We ran HSE06-D3(BJ) on r2SCAN+rVV10 geometries on one N atom on a free-standing h-BN sheet, one layer thick, with a 21.8° tilt boundary of pentagonal and heptagonal rings containing B–B bonds (the relaxed defect's two sides differ, and one is called the upper, where it lands from below) (remark: the gap may be that of the cell's other boundary) and found that its calculated Γ–Γ electronic gap with 96 membrane atoms per supercell is 2.39 eV.